Simulation summary

1. ZrSi4C5 (I-4, no. 82): PET-OMAD-S (machine-learned potential) lowest optical phonon at the zone centre (negative if imaginary) 217.1 cm⁻¹
2. strontium tin oxide (Imma, no. 74): r2SCAN+D3(BJ) lowest optical phonon at the zone centre (negative if imaginary) 74.38 cm⁻¹, mean electronic relative permittivity 3.944, long-wavelength refractive index (mean over directions) 1.986